Calculated properties

Q: What does HISS give for H_i near the a-HfO2/a-In2O3 interface (6.8 Å into the amorphous In2O3 from interface 2, bonded to 1 O at charge +1, bonded to 2 In at charge -1) (remark: one site in one model; one charge is only metastable; not converged with the cell's size; the same calculation in HSE06 missed its lab check)?
A: The (+1/0) charge transition level above the VBM of amorphous In2O3 is 6.49 eV.